Q: What does TM give for a sheet of SnGeS2Se2 (Cm) (2 layers)?
A: The directionally averaged hole effective mass (harmonic mean) is 0.497 m0.

Q: What does HSEsol give for the (010) surface of Zr₄Zn₂S (C2/m) (film 9.4 angstroms in thickness)?
A: The theoretical band gap is 0.0 eV.